Computed values

Q: What does LDA (VWN) give for hexagonal ordered Ta0.5Nb0.5SeTe in P-6m2?
A: The density of states within about 0.2 eV of the Fermi level is 1.055 states/eV per atom.

Q: What does DFT-r2SCAN give for Ru2RhPt in P3m1?
A: The density of states within about 0.2 eV of the Fermi level is 1.170 states/eV per atom.

Q: What does rev-vdW-DF2 give for TaVS5 in I4mm (at 6 GPa)?
A: The density of states within about 0.2 eV of the Fermi level is 0.505 states/eV per atom.

Task: estimate the WC result for monoclinic ordered Pt2Ge0.5Si0.5 in C2/m (at 1.5 GPa).
Answer: density of states within about 0.2 eV of the Fermi level 0.248 states/eV per atom

Q: What does DFT-r2SCAN give for trigonal CNNbTa in P3m1 (-2.4% axial strain in the [0001] direction)?
A: The density of states within about 0.2 eV of the Fermi level is 0.471 states/eV per atom, the mean Fermi velocity is 3.996 10⁵ m/s, the energy relative to the unstrained cell is 16.67 meV/atom and the uniaxial stress, positive in tension is -20.06 GPa.

Q: What does DFT-PBE give for trigonal C3Hf2Ta in P-3m1?
A: The density of states within about 0.2 eV of the Fermi level is 0.233 states/eV per atom.

Q: What does DFT-PBE give for NiW3 in Fm-3m (on the lattice of TaW3)?
A: The density of states within about 0.2 eV of the Fermi level is 1.140 states/eV per atom, the mean Fermi velocity is 1.944 10⁵ m/s and the largest spin moment on one atom is 0.001 μB.

Task: estimate the DFT (LDA) result for trigonal Pd3Se5Te in P3m1 (same cell size and shape as Pt3TeSe5).
Answer: density of states within about 0.2 eV of the Fermi level 0.425 states/eV per atom

Q: What does revTPSS give for rhombohedral Li2O6OsPt in R-3 ((0001) biaxial strain, ε = -2%)?
A: The density of states within about 0.2 eV of the Fermi level is 0.414 states/eV per atom.

Q: What does DFT-PBEsol give for tetragonal O6SbSr2Ta in P4/mmm (at 8 GPa) (remark: doubtful: the k-mesh, or the interpolation on it, may be too coarse)?
A: The density of states within about 0.2 eV of the Fermi level is 0.188 states/eV per atom.

Q: What does DFT-PBE give for rhombohedral CuGaInO4 in R3m?
A: The density of states within about 0.2 eV of the Fermi level is 0.293 states/eV per atom, the spin polarisation near the Fermi level is -88.66 % and the largest spin moment on one atom is 0.624 μB.

Task: estimate the DFT-PBE result for rhombohedral AlO6RuTi2 in R3 (remark: doubtful: the average over energy may be far from the value at the Fermi level itself, and can even change the other way).
Answer: density of states within about 0.2 eV of the Fermi level 0.440 states/eV per atom